| Formula | Space group | Case | Functional | Remark | Result |
|---|---|---|---|---|---|
| layered hexagonal (held flat) AlN with Mg on 16.7% of the cation sites and Zr on 16.7% of the cation sites | - | clamped to the wurtzite phase's (0001) plane at +2% biaxial strain, one quasi-random Al32Mg8Zr8N48 cell | GGA-PBEsol | not checked against measurements | ΔE relative to the wurtzite film 107.5 meV per formula unit |
| bare Ta(110) | - | reaction AlMe3 → AlMe2* + Me* (dissociative adsorption), 1.23 nm² cell | rev-vdW-DF2//r2SCAN+rVV10 | r2SCAN+rVV10 missed its lab check on barriers; a barrierless path may exist; a lower path may exist | ΔE‡ (from the adsorbed state) 0.19 eV; ETS relative to separated reactants -1.54 eV; reverse reaction barrier 0.86 eV |
| [Ba(C2H6O7P2)(H2O)7] in aqueous solution | - | tricapped trigonal prismatic, singlet, ligand bound by 2 phosphoryl O, protonated at alcohol O and phosphoryl O ×2; ligand, in any protonation state: 1-hydroxyethane-1,1-diphosphonate | ωB97M-V/SMD//B3LYP-D4 with no outer waters | - | lowest Ba–O(P) Wiberg bond order 0.04; greatest Ba–phosphoryl O bond order (Wiberg) to the ligand 0.06; largest Ba–water Wiberg bond order 0.04 |
| gas-phase protolysis Ti(CH3)2Cp2 + HI → Ti(CH3)2CpI + CpH | - | - | ωB97X-D3(BJ) | - | Ti–C bond distance (reacting bond, first reactant) 2.36 Å; Mayer bond order (MBO) of the reactive Ti–C bond in the first reactant 1.91; Ti partial charge in the first reactant (Hirshfeld scheme) 0.34 e; bond distance d(H–I) (reactant 2, reacting bond) 1.61 Å; MBO of the reacting H–I bond in reactant 2 0.99 |
| bare β-Ga2O3(010) | - | F atom (bonded to Mo; F-Mo 1.86 Å) of intact adsorbed MoF6, coverage 0.73 per nm² | r2SCAN on r2SCAN+rVV10 geometries | the surface is metastable, as it has a lower form; partly dissociated, with a bond stretched by over 18%; at best metastable, as a reacted form is lower; a bond of the surface opens | net Bader charge of the fluorine atom in the ground state -0.56 e |
| bare TiN(100) | - | reaction BCl3 → BCl2* + Cl* (dissociative adsorption), 1.16 nm² cell | r2SCAN+rVV10 | - | d(B–Cl) at the TS (bond cleaved) 2.53 Å; lower bound on the TS imaginary frequency 127 1/cm |
| H/Co(0001) with 14.3 H atoms nm⁻² adsorbed on the originally clean surface | - | simulation cell with a 0.63 nm² cross-section parallel to the surface | r2SCAN+rVV10 | from a provisional projection | mean H-Co ICOHP (added H bonded to 3 Co, in an hcp hollow) -1.39 eV; mean H-Co bond order ICOBI (added H bonded to 3 Co, in an hcp hollow) 0.19 |
| SiO2 on the polar faces of GaN | - | N atom (bonded to 4 Ga at 1.89 to 2.01 Å; 2.8 Å from the defect's centre; 1.4 Å into the GaN from the interface at the Ga face (0001) of GaN) at an O vacancy with added F (charge 0; spin moment 1 μB; 1.0 Å into the amorphous SiO2 from the interface at the Ga face (0001) of GaN) in a stack | HSE06 ΔSCF | atoms' shifts narrowly missed their lab check; one small model of the interface; the mean of any spin-split line | N 1s CLS vs. the same atom with the defect absent 0.17 eV |
| polar orthorhombic (space group No. 29) HfO2 co-substituted with Al (3.12% of cation sites) and Sc (3.12% of cation sites) plus compensating O-site vacancies (1.56% of O sites) | - | fully relaxed, single Hf30AlScO63 SQS | r²SCAN | not checked against measurements | mean optical dielectric constant 4.64 |
| gallium monoarsenide | - | Be_Ga-O_As complex, most favourable atomic arrangement for each defect charge | HSE | - | P_min (q = 0), lowest principal value of the elastic dipole tensor Pij (P > 0 for expansion) -16.0 eV; P2 (q = 0), elastic dipole tensor eigenvalue with P1 ≤ P2 ≤ P3 (positive for expansion) -16.0 eV; largest principal value of the elastic dipole tensor in charge state 0 (positive for lattice expansion) -2.5 eV |
| triniobium aluminide | #223 | single additional Nb atom, occupying an Al site after displacing its Al atom | r²SCAN | the lattice has imaginary phonons in one or more functionals; may depend on the cell's size | relaxation volume in a 216-site supercell 24.3 Å^3; nearest defect atom–Al distance 2.67 Å; Bader charge of the Nb defect atom -0.16 e |
| fluorinated α-Al2O3(0001) with 15.3 F/nm² | - | reaction Al* + F* + NH3(g) → Al(NH2)* + HF(g) at a top Al atom (originally bonded to 3 O and 3 F), simulation cell with a 1.37 nm² cross-section parallel to the surface | HSE06-D3(BJ)//r2SCAN+rVV10 | not checked against measurements | ligand-uptake reaction energy 0.63 eV |
| (10-10)-oriented GaN with one Ga–NH2 bond per surface Ga and one N–H bond per surface N | - | etch step *Ga + *NH + HF(g) + NH3(g) → *Ga-F + *NH-H + NH3(g) (HF splitting its H-F bond over Ga and NH, with NH3 as the proton's relay), computational cell spanning 0.99 nm² in the surface plane | r2SCAN+rVV10 | other bonds change too; the saddle covers only a later part of the step | zero-point correction to the activation barrier (from an intermediate) 0.01 eV; ΔZPE (separated reactants → TS) 0.07 eV |
| out-diffusion of boron at the (10-10) face of ruthenium | - | 1.4 B nm⁻², initial state: lowest-energy site 2.15–4.3 Å deep, final state: lowest-energy site ≤ 2.15 Å deep | rev-vdW-DF2 | not checked against measurements | overall energy barrier without zero-point correction 1.93 eV; zero-point energy correction to the barrier -0.03 eV; kinetic prefactor (300 °C) 1e+13 s⁻¹ |
| SiHCl3* → SiCl3* + H* on Si-terminated C54-TiSi2(111) with 5.9 I/nm² preadsorbed | - | 1.36 nm² of surface per periodic cell | RPBE//rev-vdW-DF2 | the layer has a lower arrangement that the search missed; the barrier may be too high, as the path starts above the reactants' lowest state; the surface itself rearranges; the layer rearranges into a higher form than its reference, and a lower one may exist; the reactant is unbound in this method, so this means little | ETS − EIS, with the adsorbed reactant as initial state 2.58 eV |
| AlH(CH3)2* → Al(CH3)2* + H* step on a NiAl(110) slab with Al/Ni termination and 2.4 acac per nm² already adsorbed | - | 1.64 nm² cell, acac: acetylacetonate | r2SCAN+rVV10//rev-vdW-DF2 | the same calculation in rev-vdW-DF2 missed its lab check on clean surfaces' barriers; an adsorbed state may be short-lived | ETS − EIS, with the adsorbed reactant as initial state 0.02 eV |